DFT results

GGA-PBEsol run on VSi3C4 (P3m1, No. 156) finished: electronic density of states near the Fermi level (within about 0.4 eV) = 0.278 states/eV per atom, spin polarisation near the Fermi level = 35.36 %, highest spin moment of any atom = 0.682 Bohr magnetons